First-principles data

At the PBEsol+DMFT level, H4CrO2I2 (space group Pmna) (at 2.5 GPa) shows a maximum long-time d-shell magnetic moment in the paramagnetic phase of 3.940 Bohr magnetons and a largest unscreened (instantaneous) d-shell local moment of 3.993 Bohr magnetons.
According to PBEsol+DMFT, Ta₅Cr₄ (space group I4/mmm) (lattice fixed to that of Ta₅W₄) has a maximum long-time d-shell magnetic moment in the paramagnetic phase of 0.367 Bohr magnetons, a largest unscreened (instantaneous) d-shell local moment of 2.020 Bohr magnetons and a mass enhancement m*/m of 1.248.